Computed values

[SevenNet-l3i5+D3(BJ) (machine-learned potential)] bromoform (CHBr₃) (space group P6₃, hexagonal), pressure: 3 GPa: lowest optical phonon at the zone centre (negative if imaginary) = 27.47 cm⁻¹
[LDA] ZnSnSb₂ (space group I-42d, tetragonal), uniaxial strain ∥ [100]: +1.5%: volume = 30.2 Å³ per atom